The reaction O-H* + MoO2(acac)2 → O-MoO2(acac)* + Hacac (MoO2(acac)2 = bis(acetylacetonato)dioxomolybdenum) on OH-terminated amorphous TiO2 (4.1 OH nm⁻²) (1.46 nm² supercell, gas pressure 10 Pa) was studied in transition-state theory on ωB97M-V//r2SCAN+rVV10 (remark: r2SCAN+rVV10 missed its lab check on sticking probabilities; a lower path may exist; a lower, reacted state exists; one patch of a glass that a learned potential made; the saddle may be that of another motion; with estimated vibrations), where its Arrhenius parameter Ea for the rate constant from the adsorbed state at 250 °C equals 0.87 eV, its common logarithm of the forward reaction rate coefficient (per second, from the adsorbed state) at 250 °C equals 4.6, its log10 of the back-reaction rate constant in s⁻¹ at 250 °C equals 5.8 and its base-10 logarithm of the reactive sticking coefficient, 250 °C equals -0.6. Within transition-state theory on ωB97M-V//r2SCAN+rVV10, the reaction Ru(tmm)(CO)3 → Ru(tmm)(CO)2* + CO (Ru(tmm)(CO)3 = tricarbonyl(trimethylenemethane)ruthenium) at a full inhibitor layer of acetylacetone (enol) (bound by Hacac + OH* → C5H7O2* + H2O; 3.1 per nm²), less one molecule per cell, on amorphous Ta2O5 with 4.7 OH per nm² (1.27 nm² cell, gas at 10 Pa) (remark: not checked against measurements; an unconfirmed saddle; one patch of a glass that a learned potential made; the slab has a lower form; with estimated vibrations) is found to have an Arrhenius parameter Ea for the rate constant from the adsorbed state at 250 °C of 1.45 eV, a common logarithm of the forward reaction rate coefficient (per second, from the adsorbed state) at 250 °C of 0.2, a log10 of the back-reaction rate constant in s⁻¹ at 250 °C of 10.4 and a base-10 logarithm of the reactive sticking coefficient, 250 °C of -9.9. Within transition-state theory on rev-vdW-DF2//r2SCAN+rVV10, the reaction HfCp2Cl2 → Hf(C5H5)2Cl* + Cl* (HfCp2Cl2 = dichlorobis(cyclopentadienyl)hafnium) at a full inhibitor layer of butanethiol (bound by BuSH → C4H9S* + ½ H2; 6.1 per nm²), less one molecule per cell, on bare Cu(111) (1.48 nm² cell, gas at 10 Pa) (remark: not checked against measurements; a surface atom is drawn up, over an unknown barrier; an unconfirmed saddle; its electronic state is in doubt; the inhibitors move aside, over an unknown barrier; with estimated vibrations) is found to have an Arrhenius parameter Ea for the rate constant from the adsorbed state at 250 °C of 2.42 eV, a common logarithm of the forward reaction rate coefficient (per second, from the adsorbed state) at 250 °C of -10.7 and a log10(forward TOF / s⁻¹) at 250 °C, without the back reaction of -20.2. The reaction MoCl5 → MoCl4* + Cl* at a full inhibitor layer of butanethiol (bound by BuSH → C4H9S* + ½ H2; 5.6 per nm²) on bare TiN(100) slab (1.78 nm² supercell, gas pressure 10 Pa) was studied in transition-state theory on optB88-vdW//r2SCAN+rVV10 (remark: not checked against measurements; from a constrained structure, not a true saddle; other bonds change too; the adsorbed precursor is ionized, so this holds only at about one per cell; the inhibitors move aside, over an unknown barrier; the reference layer relaxed to a lower form; the top may be a constrained point on the way into the layer; with estimated vibrations), where its Arrhenius parameter Ea for the rate constant from the adsorbed state at 400 °C equals 2.87 eV, its common logarithm of the forward reaction rate coefficient (per second, from the adsorbed state) at 400 °C equals -9.3 and its log10(forward TOF / s⁻¹) at 400 °C, without the back reaction equals -15.7. Within transition-state theory on r2SCAN+rVV10, the reaction Ru(PhEt)(Et-chd) → Ru(PhEt)* + Et-chd (Ru(PhEt)(Et-chd) = (1-ethyl-1,4-cyclohexadiene)(ethylbenzene)ruthenium) at a full inhibitor layer of (dimethylamino)trimethylsilane (bound by SiMe3(NMe2) + H* → SiC3H9* + C2H7N; 2.8 per nm²) on amorphous SiO2 with 4.1 OH per nm² (1.45 nm² cell, gas at 10 Pa) (remark: not checked against measurements; a higher saddle may lie on the way; crowded by its periodic images; from a constrained structure, not a true saddle; one patch of a glass that a learned potential made; the constraint may raise the top; the slab has a lower form; the top is only rough; with estimated vibrations) is found to have an Arrhenius parameter Ea for the rate constant from the adsorbed state at 250 °C of 3.99 eV, a log10 of the prefactor of the reaction from the adsorbed state in s⁻¹ at 250 °C of 13.1 and a common logarithm of the forward reaction rate coefficient (per second, from the adsorbed state) at 250 °C of -25.4. Within transition-state theory on r2SCAN+rVV10, the reaction O-H* + MoCl5 → O-MoCl4* + HCl at a full inhibitor layer of ethanol (bound by EtOH + OH* → C2H5O* + H2O; 5.9 per nm²), less one molecule per cell, on amorphous HfO2 with 6.7 OH per nm² (1.19 nm² cell, gas at 10 Pa) (remark: not checked against measurements; from a constrained structure, not a true saddle; its electronic state is in doubt; one patch of a glass that a learned potential made; with estimated vibrations) is found to have an Arrhenius parameter Ea for the rate constant from the adsorbed state at 400 °C of 0.25 eV, a log10 of the prefactor of the reaction from the adsorbed state in s⁻¹ at 400 °C of 10.7 and a common logarithm of the forward reaction rate coefficient (per second, from the adsorbed state) at 400 °C of 8.8. Within transition-state theory on rev-vdW-DF2//r2SCAN+rVV10, the reaction N-H* + MoCl5 → N-MoCl4* + HCl at a full inhibitor layer of CF3C2H4SH (bound by CF3C2H4SH + NH2* → C3H4SF3* + NH3; 3.4 per nm²), less one molecule per cell, on a-Si3N4 with an areal density of 4.3 per nm² for NH2 and 4.3 per nm² for NH (1.16 nm² supercell, gas pressure 10 Pa) (remark: not checked against measurements; from a constrained structure, not a true saddle; its edge-sharing tetrahedra may be unusually reactive; one patch of a glass that a learned potential made; the reference layer relaxed to a lower form; the slab has a lower form; with estimated vibrations) is found to have an Arrhenius parameter Ea for the rate constant from the adsorbed state at 400 °C of 0.91 eV, a common logarithm of the forward reaction rate coefficient (per second, from the adsorbed state) at 400 °C of 5.6 and a base-10 logarithm of the reactive sticking coefficient, 400 °C of -6.3. The reaction C6H13S* + H2O → HexSH + OH* at a full inhibitor layer of hexanethiol (bound by HexSH → C6H13S* + ½ H2; 6.1 per nm²) on bare W(110) (1.48 nm² cell, gas at 10 Pa) was studied in transition-state theory on rev-vdW-DF2//r2SCAN+rVV10 (remark: r2SCAN+rVV10 missed its lab check on layers' densities and losses; a higher saddle may lie on the way; an unconfirmed saddle; includes a rearrangement of the surface; the reference surface relaxed to a lower form; the saddle may be that of another motion; with estimated vibrations), where its Arrhenius parameter Ea for the rate constant from the adsorbed state at 250 °C equals 0.91 eV and its common logarithm of the forward reaction rate coefficient (per second, from the adsorbed state) at 250 °C equals 6.1. The reaction MoOF4 → MoF4* + O* at a full inhibitor layer of butanethiol (bound by BuSH → C4H9S* + ½ H2; 5.9 per nm²), less one molecule per cell, on bare Mo(110) (1.54 nm² cell, gas at 10 Pa) was studied in transition-state theory on optB88-vdW//r2SCAN+rVV10 (remark: not checked against measurements; from a constrained structure, not a true saddle; the adsorbed precursor is ionized, so this holds only at about one per cell; the inhibitors move aside, over an unknown barrier; the rate leaves out the wait in a deeper state, so may be far too fast; the top may be a constrained point on the way into the layer; with estimated vibrations), where its Arrhenius parameter Ea for the rate constant from the adsorbed state at 400 °C equals 0.27 eV and its common logarithm of the forward reaction rate coefficient (per second, from the adsorbed state) at 400 °C equals 10.1. Within transition-state theory on rev-vdW-DF2//r2SCAN+rVV10, the reaction Hf(OtBu)4 → C16H35HfO4* + H* (by C-H scission; Hf(OtBu)4 = tetrakis(tert-butoxo)hafnium) at a full inhibitor layer of 3-hexyne (bound by hexyne → C6H9* + ½ H2; 3.2 per nm²), less one molecule per cell, on bare Ru(0001) (1.57 nm² cell, gas at 10 Pa) (remark: not checked against measurements; with estimated vibrations) is found to have an Arrhenius parameter Ea for the rate constant from the adsorbed state at 250 °C of 1.38 eV, a common logarithm of the forward reaction rate coefficient (per second, from the adsorbed state) at 250 °C of -1.9, a log10 of the back-reaction rate constant in s⁻¹ at 250 °C of 5.6 and a base-10 logarithm of the reactive sticking coefficient, 250 °C of -16.8. Within transition-state theory on ωB97M-V//r2SCAN+rVV10, the reaction OH* + EtOH → OEt* + H2O (EtOH = ethanol) on amorphous MoO3 with 4.1 OH/nm² (model of the native oxide on Mo) (1.46 nm² supercell, gas pressure 10 Pa) (remark: r2SCAN+rVV10 missed its lab check on sticking probabilities; one patch of a glass that a learned potential made) is found to have an Arrhenius parameter Ea for the rate constant from the adsorbed state at 250 °C of 0.98 eV, a common logarithm of the forward reaction rate coefficient (per second, from the adsorbed state) at 250 °C of 3.1 and a base-10 logarithm of the reactive sticking coefficient, 250 °C of -5.2. Within transition-state theory on r2SCAN+rVV10, the reaction [C2F3O2]* + Mo(CO)6 → [C2F3O2]Mo(CO)5* + CO at a full inhibitor layer of CF3COOH (bound by CF3COOH + OH* → C2O2F3* + H2O; 3.6 per nm²), less one molecule per cell, on OH-terminated amorphous Al2O3 (7.2 OH nm⁻²) (1.11 nm² supercell, gas pressure 10 Pa) (remark: not checked against measurements; one patch of a glass that a learned potential made; the slab has a lower form; with estimated vibrations) is found to have an Arrhenius parameter Ea for the rate constant from the adsorbed state at 250 °C of 1.61 eV, a log10 of the prefactor of the reaction from the adsorbed state in s⁻¹ at 250 °C of 13.0, a common logarithm of the forward reaction rate coefficient (per second, from the adsorbed state) at 250 °C of -2.5, a log10 of the back-reaction rate constant in s⁻¹ at 250 °C of 11.4 and a base-10 logarithm of the reactive sticking coefficient, 250 °C of -9.6. The reaction Mo(CO)6 → Mo(CO)5* + CO* on clean (111) surface of platinum (1.07 nm² supercell, gas pressure 10 Pa) was studied in transition-state theory on rev-vdW-DF2//r2SCAN+rVV10 (remark: this method missed its lab check on sticking probabilities; a lower, reacted state exists; its electronic state is in doubt), where its Arrhenius parameter Ea for the rate constant from the adsorbed state at 250 °C equals 0.09 eV, its common logarithm of the forward reaction rate coefficient (per second, from the adsorbed state) at 250 °C equals 11.9, its log10 of the back-reaction rate constant in s⁻¹ at 250 °C equals 2.4 and its base-10 logarithm of the reactive sticking coefficient, 250 °C equals 0.0. The reaction O-H* + MoO2Cl2 → O-MoO2Cl* + HCl at a full inhibitor layer of butanethiol (bound by BuSH + OH* → C4H9S* + H2O; 3.0 per nm²), less one molecule per cell, on hydroxylated ZrO2(-111) in the monoclinic phase, with 4.5 bridging OH/nm² (1.33 nm² supercell, gas pressure 10 Pa) was studied in transition-state theory on r2SCAN+rVV10 (remark: not checked against measurements; from a constrained structure, not a true saddle; the products lie above the transition state; with estimated vibrations), where its Arrhenius parameter Ea for the rate constant from the adsorbed state at 400 °C equals 1.43 eV, its log10 of the prefactor of the reaction from the adsorbed state in s⁻¹ at 400 °C equals 13.2, its common logarithm of the forward reaction rate coefficient (per second, from the adsorbed state) at 400 °C equals 2.5 and its base-10 logarithm of the reactive sticking coefficient, 400 °C equals 0.0. Within transition-state theory on r2SCAN+rVV10, the reaction RuCp2 → C10H9Ru* + H* (by C-H scission; RuCp2 = bis(cyclopentadienyl)ruthenium) on bare NiAl(110) slab (0.92 nm² supercell, gas pressure 10 Pa) (remark: this method missed its lab check on sticking probabilities) is found to have an Arrhenius parameter Ea for the rate constant from the adsorbed state at 250 °C of 0.64 eV, a log10 of the prefactor of the reaction from the adsorbed state in s⁻¹ at 250 °C of 12.6, a common logarithm of the forward reaction rate coefficient (per second, from the adsorbed state) at 250 °C of 6.5, a log10 of the back-reaction rate constant in s⁻¹ at 250 °C of 6.1 and a base-10 logarithm of the reactive sticking coefficient, 250 °C of -4.2.